Calculated properties

[r2SCAN+SOC] Ti2TaGe [P4/mmm], (110) slab, 7.0 Å thick film: average DOS within approximately ±0.2 eV of the Fermi level = 0.917 states/eV per atom